Task: estimate the r²SCAN result for the Σ17 (530)[001] symmetric tilt grain boundary in diamond-cubic Ge.
Answer: shortest Ge-Ge distance 2.40 Å